Relaxed structures from a DFT study of the reaction CCH2CH2CCCHCHC* → CCH2CH2C* + CCHCHC* on Ir(111) precovered with 3.9 N per nm²

They can include metastable forms and reference structures, such as a clean host or a free molecule. Learned potentials proposed many of the starting structures, and made any amorphous part.

A slab (Ir96N4), relaxed in rev-vdW-DF2 with the first 64 atoms held:
100
Lattice="10.9144 0 0 -5.4572 9.4522 0 0 0 27.5" pbc="T T F"
Ir 1.364 0.788 6
Ir 4.093 0.788 6
Ir 6.822 0.788 6
Ir 9.55 0.788 6
Ir 0 3.151 6
Ir 2.729 3.151 6
Ir 5.457 3.151 6
Ir 8.186 3.151 6
Ir -1.364 5.514 6
Ir 1.364 5.514 6
Ir 4.093 5.514 6
Ir 6.822 5.514 6
Ir -2.729 7.877 6
Ir 0 7.877 6
Ir 2.729 7.877 6
Ir 5.457 7.877 6
Ir 0 0 8.228
Ir 2.729 0 8.228
Ir 5.457 0 8.228
Ir 8.186 0 8.228
Ir -1.364 2.363 8.228
Ir 1.364 2.363 8.228
Ir 4.093 2.363 8.228
Ir 6.822 2.363 8.228
Ir -2.729 4.726 8.228
Ir 0 4.726 8.228
Ir 2.729 4.726 8.228
Ir 5.457 4.726 8.228
Ir -4.093 7.089 8.228
Ir -1.364 7.089 8.228
Ir 1.364 7.089 8.228
Ir 4.093 7.089 8.228
Ir 0 1.575 10.456
Ir 2.729 1.575 10.456
Ir 5.457 1.575 10.456
Ir 8.186 1.575 10.456
Ir -1.364 3.938 10.456
Ir 1.364 3.938 10.456
Ir 4.093 3.938 10.456
Ir 6.822 3.938 10.456
Ir -2.729 6.301 10.456
Ir 0 6.301 10.456
Ir 2.729 6.301 10.456
Ir 5.457 6.301 10.456
Ir -4.093 8.665 10.456
Ir -1.364 8.665 10.456
Ir 1.364 8.665 10.456
Ir 4.093 8.665 10.456
Ir 1.364 0.788 12.684
Ir 4.093 0.788 12.684
Ir 6.822 0.788 12.684
Ir 9.55 0.788 12.684
Ir 0 3.151 12.684
Ir 2.729 3.151 12.684
Ir 5.457 3.151 12.684
Ir 8.186 3.151 12.684
Ir -1.364 5.514 12.684
Ir 1.364 5.514 12.684
Ir 4.093 5.514 12.684
Ir 6.822 5.514 12.684
Ir -2.729 7.877 12.684
Ir 0 7.877 12.684
Ir 2.729 7.877 12.684
Ir 5.457 7.877 12.684
Ir 6.822 2.359 14.839
Ir 0.007 0.004 14.862
Ir 2.726 0.002 14.853
Ir 5.463 0.009 14.919
Ir 8.191 0.006 14.911
Ir 1.378 2.347 14.928
Ir 4.097 2.363 14.92
Ir 9.551 2.356 14.908
Ir 0.015 4.723 14.889
Ir 2.728 4.723 14.85
Ir 5.451 4.715 14.9
Ir 8.187 4.708 14.901
Ir -4.086 7.11 14.908
Ir -1.37 7.098 14.886
Ir 1.373 7.078 14.884
Ir 4.108 7.083 14.927
Ir 2.773 1.574 17.146
Ir 5.465 1.572 17.148
Ir 8.202 1.574 17.14
Ir 4.104 3.938 17.139
Ir -1.306 3.965 17.083
Ir -2.715 6.259 17.073
Ir -0.035 6.322 17.07
Ir 5.517 6.289 17.069
Ir 1.377 8.597 17.085
Ir -0.032 1.627 17.169
Ir 1.322 3.909 17.154
Ir 6.829 4.003 17.172
Ir 2.73 6.354 17.163
Ir -4.084 8.612 17.242
Ir -1.291 8.63 17.158
Ir 4.043 8.646 17.163
N 2.845 0.027 18.302
N 10.825 0.05 18.299
N 6.843 2.387 18.266
N 2.72 4.732 18.253
